DFT results

formula & case & theory & remark & ¹⁷O QCC (C_Q) [MHz] \\
\hline
amorphous InGaZnO$_4$ generated with a cooling rate of 3 K/ps & O atom (bonded to 2 In and 1 Ga at 1.85 to 2.11 Å), quenched, defect-free, sample ID 4 & LAK on r2SCAN geometries & such values missed their lab check; a learned potential made the glass & 4.76 \\